First-principles data

Formula	System	Theory	Remark	Transition-state destabilisation relative to the clean surface, both energies referenced to the gas (positive = less stable) [eV]
reaction Ru(C2H5)Cp(CO)2* → Ru(C2H5)(CO)2* + (Cp)* on Ru(10-15) precovered with 11.8 H per nm²	simulation cell of 1.69 nm² in the surface plane	RPBE//rev-vdW-DF2	the barrier may be too high, as the path starts above the reactants' lowest state; DFT didn't follow the whole path; it binds differently on the clean surface; the clean surface's value is doubtful	2.32